Calculated properties

[transition-state theory on ωB97M-V//r²SCAN+rVV10] non-crystalline HfO2 with 6.7 surface OH groups per square nanometer, reaction O-H* + Ru(EtCp)2 → O-Ru(EtCp)* + EtCpH (Ru(EtCp)2 = bis(ethylcyclopentadienyl)ruthenium), 1.19 nm² surface unit cell, gas-phase pressure of 10 Pa (remark: r2SCAN+rVV10 missed its lab check on sticking probabilities; crowded by its periodic images; one patch of a glass that a learned potential made): log10 of the site-normalized net reaction rate in s⁻¹ at 150 °C, with competing channels neglected = -16.5, log10 of the site-normalized net reaction rate in s⁻¹ at 250 °C, with competing channels neglected = -11.3, log10 of the site-normalized net reaction rate in s⁻¹ at 350 °C, with competing channels neglected = -9.5, log10 of the site-normalized net reaction rate in s⁻¹ at 450 °C, with competing channels neglected = -8.4
[transition-state theory on HSE06-D3(BJ)//r²SCAN+rVV10] methylated amorphous SiO2 with 2.8 Si-CH3/nm² and 1.4 OH/nm² (model of SiOCH), reaction OH* + Hthd → thd* + H2O (Hthd = 2,2,6,6-tetramethyl-3,5-heptanedione (enol)), 1.45 nm² surface unit cell, gas-phase pressure of 10 Pa (remark: r2SCAN+rVV10 missed its lab check on sticking probabilities; a higher saddle may lie on the way; one patch of a glass that a learned potential made; the slab may have a lower form): log10 of the site-normalized net reaction rate in s⁻¹ at 150 °C, with competing channels neglected = -14.7, log10 of the site-normalized net reaction rate in s⁻¹ at 250 °C, with competing channels neglected = -12.5, log10 of the site-normalized net reaction rate in s⁻¹ at 350 °C, with competing channels neglected = -11.0, log10 of the site-normalized net reaction rate in s⁻¹ at 450 °C, with competing channels neglected = -9.8
[transition-state theory on optB88-vdW//r²SCAN+rVV10] a-Si3N4 with an areal density of 4.3 per nm² for NH2 and 4.3 per nm² for NH, reaction N-H* + Si3H8 → N-SiH2(SiH3)* + SiH4, 1.16 nm² surface unit cell, gas-phase pressure of 10 Pa (remark: r2SCAN+rVV10 missed its lab check on sticking probabilities; its edge-sharing tetrahedra may be unusually reactive; one patch of a glass that a learned potential made; other bonds change too; the saddle may be that of another motion; the slab has a lower form): log10 of the site-normalized net reaction rate in s⁻¹ at 150 °C, with competing channels neglected = -6.5, log10 of the site-normalized net reaction rate in s⁻¹ at 250 °C, with competing channels neglected = -5.3, log10 of the site-normalized net reaction rate in s⁻¹ at 350 °C, with competing channels neglected = -4.5, log10 of the site-normalized net reaction rate in s⁻¹ at 450 °C, with competing channels neglected = -3.9
[transition-state theory on r²SCAN+rVV10] bare (100) face of TiN, reaction [C5H7O2]* + MoF6 → F* + [C5H7O2]MoF5* at a full inhibitor layer of acetylacetone (enol) (bound by Hacac → C5H7O2* + ½ H2; 3.4 per nm²), 1.78 nm² surface unit cell, gas-phase pressure of 10 Pa (remark: not checked against measurements; each molecule is taken to wait as the bound ion; from a constrained structure, not a true saddle; its electronic state is in doubt; the adsorbed precursor is ionized, so this holds only at about one per cell; the final products' energy is unknown; with estimated vibrations): log10 of the site-normalized net reaction rate in s⁻¹ at 250 °C, with competing channels neglected = -16.0, log10 of the site-normalized net reaction rate in s⁻¹ at 400 °C, with competing channels neglected = -9.8, log10 of the site-normalized net reaction rate in s⁻¹ at 550 °C, with competing channels neglected = -5.9
[transition-state theory on optB88-vdW//r²SCAN+rVV10] bare W(110), reaction [C3H7O]* + Mo(CO)6 → [C3H7O]Mo(CO)5* + CO at a full inhibitor layer of isopropanol (bound by iPrOH → C3H7O* + ½ H2; 4.0 per nm²), less one molecule per cell,, 1.48 nm² cell, gas at 10 Pa (remark: not checked against measurements; from a constrained structure, not a true saddle; other bonds change too; the top may be a constrained point on the way into the layer; with estimated vibrations): log10 of the site-normalized net reaction rate in s⁻¹ at 150 °C, with competing channels neglected = -5.5, log10 of the site-normalized net reaction rate in s⁻¹ at 250 °C, with competing channels neglected = -4.9, log10 of the site-normalized net reaction rate in s⁻¹ at 350 °C, with competing channels neglected = -4.4
[transition-state theory on optB88-vdW//r²SCAN+rVV10] amorphous WO3 with 4.1 OH per nm² (a model of tungsten's native oxide), reaction Ru(tmm)(CO)3 → Ru(tmm)(CO)2* + CO (Ru(tmm)(CO)3 = tricarbonyl(trimethylenemethane)ruthenium) at a full inhibitor layer of (dimethylamino)trimethylsilane (bound by SiMe3(NMe2) + H* → SiC3H9* + C2H7N; 2.7 per nm²), less one molecule per cell,, 1.46 nm² cell, gas at 10 Pa (remark: not checked against measurements; an unconfirmed saddle; one patch of a glass that a learned potential made; with estimated vibrations): log10 of the site-normalized net reaction rate in s⁻¹ at 150 °C, with competing channels neglected = -8.8, log10 of the site-normalized net reaction rate in s⁻¹ at 250 °C, with competing channels neglected = -7.1, log10 of the site-normalized net reaction rate in s⁻¹ at 350 °C, with competing channels neglected = -5.9
[transition-state theory on r²SCAN+rVV10] bare Mo(110), reaction Mo(NtBu)2(NMe2)2 → Mo(NtBu)(NMe2)2* + NtBu* (Mo(NtBu)2(NMe2)2 = bis(tert-butylimido)bis(dimethylamido)molybdenum) at a full inhibitor layer of 3-hexyne (bound by hexyne → C6H9* + ½ H2; 3.3 per nm²), 1.54 nm² cell, gas at 10 Pa (remark: not checked against measurements; from a constrained structure, not a true saddle; its electronic state is in doubt; the final products' energy is unknown; with estimated vibrations): log10 of the site-normalized net reaction rate in s⁻¹ at 150 °C, with competing channels neglected = -70.1, log10 of the site-normalized net reaction rate in s⁻¹ at 250 °C, with competing channels neglected = -57.9, log10 of the site-normalized net reaction rate in s⁻¹ at 350 °C, with competing channels neglected = -49.6
[transition-state theory on optB88-vdW//r²SCAN+rVV10] bare ruthenium(0001), reaction BuPO3H2 → O2P(OH)Bu* + H* (by O-H scission; BuPO3H2 = butylphosphonic acid), 1.01 nm² surface unit cell, gas-phase pressure of 10 Pa (remark: r2SCAN+rVV10 missed its lab check on sticking probabilities): log10 of the site-normalized net reaction rate in s⁻¹ at 150 °C, with competing channels neglected = 4.3, log10 of the site-normalized net reaction rate in s⁻¹ at 250 °C, with competing channels neglected = 4.3, log10 of the site-normalized net reaction rate in s⁻¹ at 350 °C, with competing channels neglected = 4.3, log10 of the site-normalized net reaction rate in s⁻¹ at 450 °C, with competing channels neglected = 4.2
[transition-state theory on HSE06-D3(BJ)//r²SCAN+rVV10] non-crystalline Al2O3 with 7.2 surface OH groups per square nanometer, reaction O-H* + Ru(C6H6)(chd) → O-Ru(C6H6)(chd·H)* (Ru(C6H6)(chd) = (benzene)(1,3-cyclohexadiene)ruthenium), 1.11 nm² surface unit cell, gas-phase pressure of 10 Pa (remark: r2SCAN+rVV10 missed its lab check on sticking probabilities; a lower path may exist; includes a surface proton's move; one patch of a glass that a learned potential made; other bonds change too; the product can fall back, so it assumes a further step that takes 1 s; the slab has a lower form): log10 of the site-normalized net reaction rate in s⁻¹ at 150 °C, with competing channels neglected = -7.0, log10 of the site-normalized net reaction rate in s⁻¹ at 250 °C, with competing channels neglected = -8.6, log10 of the site-normalized net reaction rate in s⁻¹ at 350 °C, with competing channels neglected = -9.6, log10 of the site-normalized net reaction rate in s⁻¹ at 450 °C, with competing channels neglected = -10.4
[transition-state theory on r²SCAN+rVV10] hydroxylated m-ZrO2(-111) with 4.5 bridging OH/nm², reaction C4H12NOSi* + H* → C4H13NOSi at a full inhibitor layer of bis(dimethylamino)dimethylsilane (bound by SiMe2(NMe2)2 + H* → SiC4H12N* + C2H7N; 2.3 per nm²), 1.33 nm² periodic slab model (remark: this method missed its lab check on layers' densities and losses): log10 of the site-normalized net reaction rate in s⁻¹ at 150 °C, with competing channels neglected = -7.9, log10 of the site-normalized net reaction rate in s⁻¹ at 250 °C, with competing channels neglected = -2.4, log10 of the site-normalized net reaction rate in s⁻¹ at 350 °C, with competing channels neglected = 1.3, log10 of the site-normalized net reaction rate in s⁻¹ at 450 °C, with competing channels neglected = 3.9
[transition-state theory on ωB97M-V//r²SCAN+rVV10] a-Si2N2O surface with 1.7 NH2 nm⁻², 3.4 OH nm⁻² and 3.4 NH nm⁻², reaction OH* + aniline → NHPh* + H2O, 1.18 nm² surface unit cell, gas-phase pressure of 10 Pa (remark: r2SCAN+rVV10 missed its lab check on sticking probabilities; its edge-sharing tetrahedra may be unusually reactive; one patch of a glass that a learned potential made; the slab has a lower form; with estimated vibrations): log10 of the site-normalized net reaction rate in s⁻¹ at 150 °C, with competing channels neglected = -12.2, log10 of the site-normalized net reaction rate in s⁻¹ at 250 °C, with competing channels neglected = -10.1, log10 of the site-normalized net reaction rate in s⁻¹ at 350 °C, with competing channels neglected = -8.6, log10 of the site-normalized net reaction rate in s⁻¹ at 450 °C, with competing channels neglected = -7.5
[transition-state theory on r²SCAN+rVV10] non-crystalline TiO2 with 4.1 surface OH groups per square nanometer, reaction Hf(OtBu)4 → Hf(OtBu)3* + OtBu* (Hf(OtBu)4 = tetrakis(tert-butoxo)hafnium), 1.46 nm² surface unit cell, gas-phase pressure of 10 Pa (remark: this method missed its lab check on sticking probabilities; crowded by its periodic images; one patch of a glass that a learned potential made; the product can fall back, so it assumes a further step that takes 1 s; the product is barely a minimum): log10 of the site-normalized net reaction rate in s⁻¹ at 150 °C, with competing channels neglected = -4.2, log10 of the site-normalized net reaction rate in s⁻¹ at 250 °C, with competing channels neglected = -3.2, log10 of the site-normalized net reaction rate in s⁻¹ at 350 °C, with competing channels neglected = -2.6, log10 of the site-normalized net reaction rate in s⁻¹ at 450 °C, with competing channels neglected = -3.6